Computed values

Al1 Ca4 Cu3 (Pmm2), (001) surface plane
functional: r2SCAN
specific surface energy: 0.50 J m-2

SrYIn (P63/mmc), (0001) surface
functional: r2SCAN
specific surface energy: 0.72 J m-2

Pt12 Si5 (I4/m), (101) surface plane
functional: r2SCAN
remark: perhaps lowered by a distortion
specific surface energy: 1.34 J m-2

TbNi4Si (Cmmm), (131) surface, no spin
functional: r2SCAN
specific surface energy: 1.98 J m-2